Computed values

With rev-vdW-DF2, we obtain for a substitutional cadmium impurity at the gold site (CdAu) in intermetallic Y2AuZn (space group P4/mmm) (substituted fraction x = 1/8) a D(E) averaged from about 0.4 eV below to about 0.4 eV above EF of 0.777 states/eV per atom.